monoclinic HfO2(001) with a bridging hydroxyl coverage of 7.6 OH/nm², reaction O-H* + O-MoO2Cl* → (O)2MoO2* + HCl (later ligand exchange; following O-H* + MoO2Cl2 → O-MoO2Cl* + HCl; the grafted Mo is bonded to two O and one OH of the surface), lateral cell area of 1.06 nm² by r2SCAN+rVV10 (remark: the saddle covers only part of the step) -> Bader charge of the reacting O atom at the transition state -1.32 e, Bader charge of the reacting H atom at the transition state 0.62 e, Bader charge of the reacting Mo atom at the transition state 2.72 e, Bader charge of the reacting Cl atom at the transition state -0.72 e
amorphous SiO2 with 4.1 OH per nm², reaction O-H* + Zr(NMe2)4 → O-Zr(NMe2)3* + HNMe2 (Zr(NMe2)4 = tetrakis(dimethylamido)zirconium) at a full inhibitor layer of (dimethylamino)trimethylsilane (bound by SiMe3(NMe2) + H* → SiC3H9* + C2H7N; 2.8 per nm²), 1.45 nm² cell by r2SCAN+rVV10 (remark: one patch of a glass that a learned potential made; the slab has a lower form) -> Bader charge of the reacting O atom at the transition state -1.55 e, Bader charge of the reacting H atom at the transition state 0.61 e, Bader charge of the reacting Zr atom at the transition state 2.36 e, Bader charge of the reacting N atom at the transition state -1.25 e
amorphous Al2O3 surface bearing 7.2 OH groups per nm², reaction O-H* + MoCl5 → O-MoCl4* + HCl at a full inhibitor layer of 1,2,4-triazole (bound by triazole + OH* → C2H2N3* + H2O; 2.7 per nm²), less one molecule per cell,, slab cell with a surface area of 1.11 nm² by r2SCAN+rVV10 (remark: one patch of a glass that a learned potential made; the slab has a lower form) -> Bader charge of the reacting O atom at the transition state -1.21 e, Bader charge of the reacting H atom at the transition state 0.56 e, Bader charge of the reacting Mo atom at the transition state 2.20 e, Bader charge of the reacting Cl atom at the transition state -0.64 e